When PPb3Zr5 in P63/mcm, #193 is calculated with r2SCAN, the field gradient Vzz (Pb) is -28.2 ×10²¹ V/m², the field gradient's asymmetry (Pb) is 0.93, the field gradient Vzz (P) is 0.65 ×10²¹ V/m² and the field gradient's asymmetry (P) is 0.00. When IrLa2MgO6 in R-3, #148 is calculated with r2SCAN, the field gradient Vzz (La) is 9.85 ×10²¹ V/m², the field gradient's asymmetry (La) is 0.30, the quadrupole coupling size (La) is 49.1 MHz, the highest NQR line (La) is 10.4 MHz, the field gradient Vzz (Mg) is 0.43 ×10²¹ V/m² and the field gradient's asymmetry (Mg) is 0.26. We ran r2SCAN on Ba2In3MgZn4 in P-4m2, #115 and found that its field gradient Vzz (Ba) is 3.97 ×10²¹ V/m², its field gradient's asymmetry (Ba) is 0.26, its quadrupole coupling size (Ba) is 22.6 MHz, its highest NQR line (Ba) is 11.4 MHz, its field gradient Vzz (Mg) is -0.07 ×10²¹ V/m² and its field gradient's asymmetry (Mg) is 0.00. When C13H15NO5 in P-1, #2 is calculated with r2SCAN+rVV10, the field gradient Vzz (N) is 2.91 ×10²¹ V/m², the field gradient's asymmetry (N) is 0.94, the quadrupole coupling size (N) is 1.44 MHz and the highest NQR line (N) is 1.42 MHz. We ran r2SCAN on AlBa2Cu3Ge4 in P-4m2, #115 and found that its field gradient Vzz (Ba) is 4.13 ×10²¹ V/m², its field gradient's asymmetry (Ba) is 0.81, its quadrupole coupling size (Ba) is 23.6 MHz, its highest NQR line (Ba) is 13.0 MHz, its field gradient Vzz (Al) is -0.97 ×10²¹ V/m² and its field gradient's asymmetry (Al) is 0.00. When Cu3Fe4GdO12 in Im-3, #204 is calculated with r2SCAN+U, the field gradient Vzz (Gd) is 0.00 ×10²¹ V/m², the field gradient Vzz (Cu) is -13.1 ×10²¹ V/m², the field gradient's asymmetry (Cu) is 0.29, the quadrupole coupling size (Cu) is 69.8 MHz, the highest NQR line (Cu) is 35.4 MHz and the field gradient Vzz (Fe) is -0.76 ×10²¹ V/m². We ran r2SCAN on Np(P2S6)2 in I41/a and found that its field gradient Vzz (P) is -3.30 ×10²¹ V/m² and its field gradient's asymmetry (P) is 0.63. We ran r2SCAN on MgPd3Y3 in Cmcm, #63 and found that its field gradient Vzz (Mg) is 2.59 ×10²¹ V/m², its field gradient's asymmetry (Mg) is 0.17, its quadrupole coupling size (Mg) is 12.5 MHz and its highest NQR line (Mg) is 3.72 MHz. When Al2CuNi4 in P21/m, #11 is calculated with r2SCAN, the field gradient Vzz (Cu) is -0.91 ×10²¹ V/m², the field gradient's asymmetry (Cu) is 0.83, the quadrupole coupling size (Cu) is 4.82 MHz and the highest NQR line (Cu) is 2.67 MHz. We ran r2SCAN+rVV10 on Ca6Se8Zr in Fm-3m, #225 and found that its field gradient Vzz (Ca) is 0.47 ×10²¹ V/m², its field gradient's asymmetry (Ca) is 0.12, its quadrupole coupling size (Ca) is 0.466 MHz, its highest NQR line (Ca) is 0.100 MHz and its field gradient Vzz (Zr) is 0.00 ×10²¹ V/m². When Ba2OS in Pnma, #62 is calculated with r2SCAN+rVV10, the field gradient Vzz (O) is -1.98 ×10²¹ V/m², the field gradient's asymmetry (O) is 0.93, the quadrupole coupling size (O) is 1.23 MHz, the highest NQR line (O) is 0.329 MHz, the field gradient Vzz (S) is -1.65 ×10²¹ V/m² and the field gradient's asymmetry (S) is 0.78. We ran r2SCAN on La2MnPt3Sb4 in P-4m2, #115 and found that its field gradient Vzz (La) is 2.75 ×10²¹ V/m², its field gradient's asymmetry (La) is 0.11, its quadrupole coupling size (La) is 13.7 MHz, its highest NQR line (La) is 2.93 MHz, its field gradient Vzz (Mn) is -2.08 ×10²¹ V/m² and its field gradient's asymmetry (Mn) is 0.00. When Ca2InPt2 in C2/c, #15 is calculated with r2SCAN, the field gradient Vzz (Ca) is 2.22 ×10²¹ V/m², the field gradient's asymmetry (Ca) is 0.99, the quadrupole coupling size (Ca) is 2.19 MHz, the highest NQR line (Ca) is 0.420 MHz, the field gradient Vzz (In) is -8.60 ×10²¹ V/m² and the field gradient's asymmetry (In) is 0.05. We ran r2SCAN+rVV10 on K2PtTe2 in Immm and found that its field gradient Vzz (K) is -2.05 ×10²¹ V/m², its field gradient's asymmetry (K) is 0.24, its quadrupole coupling size (K) is 2.99 MHz, its highest NQR line (K) is 1.51 MHz, its field gradient Vzz (Te) is -34.3 ×10²¹ V/m² and its field gradient's asymmetry (Te) is 0.24. When Li2VO(SO4)2 in I4cm is calculated with r2SCAN+U, the field gradient Vzz (Li) is 0.097 ×10²¹ V/m², the field gradient's asymmetry (Li) is 0.37, the quadrupole coupling size (Li) is 0.094 MHz, the highest NQR line (Li) is 0.048 MHz, the field gradient Vzz (V) is 5.90 ×10²¹ V/m² and the field gradient's asymmetry (V) is 0.00. When RhZr2 in I4/mcm, #140 is calculated with r2SCAN, the field gradient Vzz (Zr) is 8.70 ×10²¹ V/m², the field gradient's asymmetry (Zr) is 0.82, the quadrupole coupling size (Zr) is 37.0 MHz, the highest NQR line (Zr) is 10.1 MHz, the field gradient Vzz (Rh) is -8.75 ×10²¹ V/m² and the field gradient's asymmetry (Rh) is 0.00. When YFe5B2 in Immm is calculated with r2SCAN, the field gradient Vzz (Y) is 2.25 ×10²¹ V/m², the field gradient's asymmetry (Y) is 0.62, the field gradient Vzz (B) is -0.25 ×10²¹ V/m², the field gradient's asymmetry (B) is 0.73, the quadrupole coupling size (B) is 0.249 MHz and the highest NQR line (B) is 0.135 MHz. When YCu3O4 in Pm-3n is calculated with r2SCAN+U, the field gradient Vzz (Y) is 0.00 ×10²¹ V/m², the field gradient Vzz (Cu) is 5.21 ×10²¹ V/m², the field gradient's asymmetry (Cu) is 0.00, the quadrupole coupling size (Cu) is 27.7 MHz, the highest NQR line (Cu) is 13.8 MHz and the field gradient Vzz (O) is -5.26 ×10²¹ V/m². When PaPt2Zn in R-3m is calculated with r2SCAN, the field gradient Vzz (Zn) is 7.22 ×10²¹ V/m², the field gradient's asymmetry (Zn) is 0.00, the quadrupole coupling size (Zn) is 21.3 MHz and the highest NQR line (Zn) is 6.39 MHz. We ran r2SCAN on IrCu2Zn2 in C2/c and found that its field gradient Vzz (Cu) is 2.67 ×10²¹ V/m², its field gradient's asymmetry (Cu) is 0.79, its quadrupole coupling size (Cu) is 14.2 MHz, its highest NQR line (Cu) is 7.81 MHz, its field gradient Vzz (Zn) is -4.86 ×10²¹ V/m² and its field gradient's asymmetry (Zn) is 0.95. We ran r2SCAN+rVV10 on Ba4CuRhZn2 in P-6m2, #187 and found that its field gradient Vzz (Rh) is 6.87 ×10²¹ V/m², its field gradient's asymmetry (Rh) is 0.00, its field gradient Vzz (Cu) is 4.73 ×10²¹ V/m², its field gradient's asymmetry (Cu) is 0.00, its quadrupole coupling size (Cu) is 25.2 MHz and its highest NQR line (Cu) is 12.6 MHz. We ran r2SCAN+rVV10 on CdCsScSe3 in P21/m, #11 and found that its field gradient Vzz (Cs) is -4.90 ×10²¹ V/m², its field gradient's asymmetry (Cs) is 1, its quadrupole coupling size (Cs) is 0.407 MHz, its highest NQR line (Cs) is 0.078 MHz, its field gradient Vzz (Cd) is -4.87 ×10²¹ V/m² and its field gradient's asymmetry (Cd) is 0.39. When B2CsH8Rb in R-3m, #166 is calculated with r2SCAN, the field gradient Vzz (Cs) is -2.32 ×10²¹ V/m², the field gradient's asymmetry (Cs) is 0.00, the quadrupole coupling size (Cs) is 0.193 MHz, the highest NQR line (Cs) is 0.041 MHz, the field gradient Vzz (Rb) is 2.13 ×10²¹ V/m² and the field gradient's asymmetry (Rb) is 0.00. When Ni2O8Pt3 in C2/m, #12 is calculated with r2SCAN+U, the field gradient Vzz (Ni) is 1.79 ×10²¹ V/m², the field gradient's asymmetry (Ni) is 0.29, the quadrupole coupling size (Ni) is 7.02 MHz and the highest NQR line (Ni) is 3.56 MHz.